Calculated properties

Compound	Symmetry	Theory	Remark	ΔE_mix vs. P4mm RbKCa2Sb2 and P4mm RbKSr2Sb2 [meV per atom]
orthorhombic CaKRbSb2Sr	Pmm2	HSE06 hybrid DFT	doubtful: it includes the strain energy of another functional's geometry	8.614